Computed values

At the PET-MAD-S 1.6 (machine-learned potential) level, Pb3SnSe3Te (space group Amm2, No. 38) shows a ΔEf of -0.57 eV/atom.
At the DFT-r2SCAN level, Li6MoO6 (space group R-3) shows a ΔEf of -2.21 eV/atom.